DFT results

hexagonal NiRh2Mo3 (space group #187) by r2SCAN (remark: without LO-TO splitting) → highest phonon wavenumber at q = 0 (without LO–TO splitting) 241 cm^-1
trigonal La2K2SSe3 (space group #156) by PBEsol (remark: without LO-TO splitting) → highest phonon wavenumber at q = 0 (without LO–TO splitting) 233 cm^-1
orthorhombic Cd4BeSe3Te2 (space group #44), external pressure of 3 GPa by r2SCAN (remark: without LO-TO splitting) → highest phonon wavenumber at q = 0 (without LO–TO splitting) 456 cm^-1
B2 AlPt by HSE03 (remark: without LO-TO splitting) → highest phonon wavenumber at q = 0 (without LO–TO splitting) 216 cm^-1